First-principles data

r2SCAN ΔSCF on r2SCAN+rVV10 geometries predicts that a surface Cu atom (bonded to 8 Cu, and to Cl and Zr of the adsorbate; 0.1 Å above the adsorbate-free surface's top heavy atom; one of 4 alike) beside intact adsorbed ZrCl4 on clean Cu(100) (adsorbed at an areal density of 0.99/nm²) (remark: its lab check passed, but had no case like this) has a Cu 2p3/2 binding energy (referenced to the Fermi level, calibrated to one measured line) of 932.51 eV, a Cu 2p3/2 chemical shift referenced to the substrate's own Cu 2p3/2 line of -0.29 eV, a Cu 2p3/2 CLS in the initial-state approximation, relative to the substrate peak of -0.44 eV and a Cu 2p3/2 XPS shift due to final-state effects, measured from the substrate's own peak of 0.15 eV.